| compound | case | functional | length of the newly formed C-Co bond in the product [Å] |
|---|---|---|---|
| CoCl2 (10-14) | ligand transfer Cl* + Al(CH3)3 → CH3* + AlCl(CH3)2, which hands CH3 to a top Co atom (originally bonded to 5 Cl), 1.49 nm² slab cell | r2SCAN+rVV10 | 1.99 |